* gas-phase reaction BF3(NH2Me) → BF3 + MeNH2: PBE0-D3(BJ) B-N distance to the leaving ligand in the reactant 1.655 Å, total Wiberg-Mayer bond order to the leaving ligand 0.61, relaxed force constant of the bond that breaks 167 N/m, Bader charge on the leaving ligand in the reactant 0.12 e, electronic dissociation energy to unrelaxed fragments 227 kJ/mol
* gas-phase reaction B(NH2)2(NMe2) → B(NH2)2 + NMe2: PBE0-D3(BJ) B-N distance to the leaving ligand in the reactant 1.428 Å, total Wiberg-Mayer bond order to the leaving ligand 1.12, relaxed force constant of the bond that breaks 551 N/m, Bader charge on the leaving ligand in the reactant -0.75 e, electronic dissociation energy to unrelaxed fragments 478 kJ/mol
* gas-phase reaction BMe2(NMe2) → BMe2 + NMe2: PBE0-D3(BJ) B-N distance to the leaving ligand in the reactant 1.405 Å, total Wiberg-Mayer bond order to the leaving ligand 1.34, relaxed force constant of the bond that breaks 615 N/m, Bader charge on the leaving ligand in the reactant -0.71 e, electronic dissociation energy to unrelaxed fragments 531 kJ/mol
* the gas-phase reaction BH3(NH2Me) → BH3 + MeNH2: PBE0-D3(BJ) B-N distance to the leaving ligand in the reactant 1.624 Å, total Wiberg-Mayer bond order to the leaving ligand 0.74, relaxed force constant of the bond that breaks 212 N/m, Bader charge on the leaving ligand in the reactant 0.07 e, electronic dissociation energy to unrelaxed fragments 229 kJ/mol
* gas-phase reaction BCl2(NiPr2) → BCl2 + NiPr2: PBE0-D3(BJ) B-N distance to the leaving ligand in the reactant 1.388 Å, total Wiberg-Mayer bond order to the leaving ligand 1.35, relaxed force constant of the bond that breaks 657 N/m, Bader charge on the leaving ligand in the reactant -0.67 e, electronic dissociation energy to unrelaxed fragments 545 kJ/mol
* the gas-phase reaction B(NMe2)(OiPr)2 → B(OiPr)2 + NMe2: PBE0-D3(BJ) B-N distance to the leaving ligand in the reactant 1.410 Å, total Wiberg-Mayer bond order to the leaving ligand 1.19, relaxed force constant of the bond that breaks 602 N/m, Bader charge on the leaving ligand in the reactant -0.72 e, electronic dissociation energy to unrelaxed fragments 512 kJ/mol
* gas-phase reaction B(NiPr2)3 → B(NiPr2)2 + NiPr2: PBE0-D3(BJ) B-N distance to the leaving ligand in the reactant 1.448 Å, total Wiberg-Mayer bond order to the leaving ligand 1.11, relaxed force constant of the bond that breaks 489 N/m, Bader charge on the leaving ligand in the reactant -0.74 e, electronic dissociation energy to unrelaxed fragments 487 kJ/mol
* the gas-phase reaction BBr3(NHMe2) → BBr3 + HNMe2: PBE0-D3(BJ) B-N distance to the leaving ligand in the reactant 1.615 Å, total Wiberg-Mayer bond order to the leaving ligand 0.74, relaxed force constant of the bond that breaks 219 N/m, Bader charge on the leaving ligand in the reactant 0.07 e, electronic dissociation energy to unrelaxed fragments 275 kJ/mol